DFT results

| Crystal | Method | Remark | log10 of the upper limit to the rate constant in s⁻¹ at 300 °C in 100 Pa of N₂ |
|---|---|---|---|
| the gas-phase reaction SiHBr3 → SiHBr2 + Br | a collision-limit estimate on ωB97M-V//PBE0-D3(BJ) with Lindemann falloff | not checked against measurements | -18.5 |
| gas-phase reaction AlH2(CH2CHCH2) → AlH2 + CH2CHCH2 | a collision-limit estimate on ωB97M(2)//PBE0-D3(BJ) with Lindemann falloff | not checked against measurements | -8.4 |
| the gas-phase reaction SiF3CH3 → CH3 + SiF3 | a collision-limit estimate on PBE0-D3(BJ) with Lindemann falloff | not checked against measurements | -19.3 |
| gas-phase reaction AlH2(CH3CH(CH3)O) → AlH3 + CH3C(CH3)O | transition-state theory on ωB97M(2)//PBE0-D3(BJ) with Lindemann falloff | the same calculation in ωB97M-V missed its lab check on main-group rates; the saddle lies below the separated products | 0.7 |